{"formula": "BaSrGeTe₅", "sg": "P1, no. 1", "xc": "HSE06", "remark": "doubtful: it includes the strain energy of another functional's geometry", "formation energy referenced to the Cm phases of Ba₂GeTe₅ and Sr₂GeTe₅ [meV per atom]": 3.863}